Computed values

DD-r2SCAN gives a N-for-O substitution in cuprite (cuprous oxide) (net spin 1 μB at charge 0 and 0 μB at charge -1) (remark: such values missed their lab check) an emission width at 0 K (electron capture at charge 0) of 0.12 eV and an emission width at 0 K (hole capture at charge -1) of 0.12 eV. r2SCAN ΔSCF on r2SCAN+rVV10 geometries predicts that a surface O atom (bonded to 2 Hf, and to Si of the adsorbate; 0.1 Å above the adsorbate-free surface's top heavy atom; one of 2 alike) beside the adsorbed product of the step SiCl3* → SiCl2* + Cl* (earlier: Si2Cl6 dissociates at its bond to SiCl3; SiCl3 = trichlorosilyl) on clean monoclinic HfO2(-111) surface (coverage 0.76 per nm²) (remark: its lab check passed, but had no case like this; the product may have lower forms) has a core-level O 1s binding energy (from the vacuum level of the adsorbate-free surface, calibrated to one measured line) of 536.79 eV, a core-level O 1s binding-energy shift (relative to the substrate's own line) of 1.31 eV, an initial-state part of the O 1s shift (relative to the substrate's own line) of 0.64 eV and a final-state (screening) part of the O 1s shift (relative to the substrate's own line) of 0.67 eV. r2SCAN+rVV10 gives the band of the Ga-C stretch of CH3 bonded to Ga (one mode per cell) at the reacting site before the step AlMe2* → AlMe* + Me* (earlier: AlMe3 monomer dissociates at its bond to Me) on bare amorphous-InGaZnO4 surface (1.2 nm² cell) (remark: such values missed their lab check in r2SCAN+rVV10; one small patch, and a learned potential made the glass) a harmonic wavenumber of 588 cm-1 and a harmonic wavenumber with D in place of H of 538 cm-1. r²SCAN gives an O atom (bonded to 3 Ga; 3.39 Å from the defect) at an O vacancy holding two H (charge 0; as two H on metals; the missing O was bonded to 2 Ga and 1 Zn; nearest metals Ga at 1.8 Å, Ga at 2.4 Å, Zn at 2.6 Å, Ga at 3.0 Å and Ga at 3.6 Å) in amorphous In-Ga-Zn oxide (In:Ga:Zn = 1:4:1) (remark: not checked against measurements; a learned potential made the glass; includes a lasting rearrangement of the glass; with the core hole its sign may differ) an initial-state O 1s binding-energy shift (relative to its element's mean in the defect-free film) of 0.39 eV and an initial-state O 1s binding-energy shift (relative to the same atom without the defect) of -0.18 eV. r2SCAN-D4/SMD//B3LYP-D4 predicts that the aqueous cleavage of the Si-Ge bond of SiH(GeH3)F-GeH3 (a cluster model of SiGe) by HF (3 further explicit waters, etchant at 1 mol/L, associative path) (remark: this method missed its lab check; the change with temperature is unreliable; ωB97M-V's barriers for Ge and SiGe are far above those from measured etch rates) has a log10 of the Eyring rate per bond in s⁻¹ (80 °C, 1 mol/L of etchant) of 1.4. r2SCAN+rVV10 gives the reaction O-H* + InMe3 → O-InMe2* + CH4 (first ligand exchange) on hydroxylated (110) face of rutile SnO2 with 4.7 terminal OH and 4.7 bridging OH per nm² (1.29 nm² cell) (remark: other bonds change too; sensitive to the slab's thickness) a Bader charge of the reacting H atom at the transition state of 0.53 e, a Bader charge of the reacting In atom at the transition state of 1.39 e and a Bader charge of the reacting C atom at the transition state of -0.47 e. r2SCAN ΔSCF on r2SCAN+rVV10 geometries predicts that a surface N atom (bonded to 2 H, and to O of the adsorbate; donating an H bond to O; 0.7 Å above the adsorbate-free surface's top heavy atom) beside reacted O3 (split into O2 (on Si) and H2NO (with NH2 from the slab, with no bond to the surface)) on amorphous Si2N2O with 1.7 NH2, 3.4 OH and 3.4 NH per nm² (coverage 0.85 per nm²) (remark: its lab check passed, but had no case like this; one small patch, and a learned potential made the glass; the surface is metastable, as it has a lower form; other products may be lower) has an initial-state part of the N 1s shift (relative to the substrate's own line) of 3.86 eV. r2SCAN+rVV10 gives the band of the Si-O stretch of OH bonded to Hf and Si (one mode per cell) at the reacting site before the step O-Hf(NEtMe)(OH)2* + H2O → O-Hf(OH)3* + HNEtMe (earlier: Hf(NEtMe)4 binds at O-H and loses NEtMe as HNEtMe, then H2O replaces the grafted group's NEtMe with OH, releasing HNEtMe (twice)) on low-cristobalite SiO2(101) (single-silanol coverage: 4.9 nm⁻²) (1.6 nm² cell) (remark: such values missed their lab check in r2SCAN+rVV10) a harmonic wavenumber of 861 cm-1 and a harmonic wavenumber with D in place of H of 863 cm-1. r2SCAN+rVV10 gives one Ar atom in amorphous SiOₓ with x = 1.5 (modelled as Si44O66) (at one cell's bottleneck, in a ring of 7 Si and 5 O atoms, centred 2.28 Å from the nearest atom of the undisturbed glass, closest contact Ar to O 2.66 Å) (remark: not checked against measurements; the glass is a bond-switching model; the top is approximate, as no saddle converged) a barrier to permeation (highest point of the easiest path through the glass, relative to the free gas) of 1.26 eV, a barrier to diffusion (highest point of the easiest path through the glass, relative to the lowest site) of 1.52 eV and a zero-point correction to the barrier to permeation of 0.03 eV. r²SCAN predicts that a threefold-coordinated Ga with a dangling bond, bonded to two As and one O, near the interface of Al2O3 on the Ga-terminated GaAs(001) surface (0.5 Å into the GaAs from interface 2, the lower cation-terminated (001) face of GaAs against Al2O3, total charge 0, reaction: Ga• + HF → Ga-F + H) (remark: one path at one site in one model; not checked against measurements) has a reaction energy from separated reactants to separated products of 0.36 eV. HSE06 ΔSCF on r2SCAN geometries gives a Be-for-Ga substitution next to a Si-for-In substitution in CuAu-I ordered In0.5Ga0.5As (In and Ga in alternate (001) planes (the real alloy is mostly random), charge 0, atom: Be with 4 As at 2.29 to 2.41 Å, part of the defect) (remark: such values missed their lab check, which had only other elements; one k-point can split like atoms by about 0.3 eV) a core-level Be 1s binding-energy shift (relative to Be on Ga's site at charge -1) of 0.34 eV. r²SCAN predicts that ZnS in the cubic F-43m structure with 3.12% of the Zn atoms replaced by Al (8.0×10²⁰ cm⁻³) (periodic array of neutral dopants, at the undoped r2SCAN lattice, no spin-orbit coupling) (remark: not checked against measurements; the Fermi level is uncertain; the sampled k-points may miss some valleys) has a Fermi level above the conduction band edge of 1.004 eV. PBE0-D3(BJ)//ωB97X-D3(BJ) predicts that the gas-phase abstraction Ir(Me-amd)(CO)2 + OH → Ir(CH3NC(CH2)NCH3)(CO)2 + H2O (Me-amd: N,N'-dimethylacetamidinate) (remark: the same calculation in ωB97M-V missed its lab check on transition metals' reaction enthalpies) has a reaction enthalpy at 298 K of -92.9 kJ/mol. RPBE ΔSCF on r2SCAN+rVV10 geometries predicts that a surface Pt atom (bonded to 2 H and 9 Pt; 0.1 Å above the adsorbate-free surface's top heavy atom) beside reacted SiH4 (split into SiH (on Pt) and 3 × H (on Pt)) on bare Pt(111) (coverage 0.94 per nm²) (remark: its lab check passed, but had no case like this; other products may be lower) has a core-level Pt 4f7/2 binding energy (from the Fermi level, calibrated to one measured line) of 71.00 eV and a core-level Pt 4f7/2 binding-energy shift (relative to the substrate's own line) of -0.07 eV. rev-vdW-DF2//r2SCAN+rVV10 gives the reaction O-H* + InMe2(dmp) → O-InMe(dmp)* + CH4 (first ligand exchange; dmp = 3-dimethylaminopropyl) on hydroxylated α-Al2O3(0001), with 15.3 bridging OH per nm² (1.37 nm² cell) (remark: not checked against measurements) a reaction energy (from the separated reactants to the separated products) of -1.18 eV, a reaction energy (from the separated reactants to the separated products, at the best site found) of -1.23 eV, a reaction energy (from the separated reactants to the adsorbed products, before desorption) of -1.40 eV and a desorption energy of the gaseous product of 0.22 eV. RPBE//r2SCAN+rVV10 predicts that initially bare InP(110), after adsorbing 4.1 Br per nm² (1.47 nm² cell) (remark: a rebuilt layer, which a real surface needn't reach; r2SCAN+rVV10 missed its lab check on level shifts) has a shift of the vacuum level from the unmodified surface (against the potential deep in the slab) of 1.00 eV.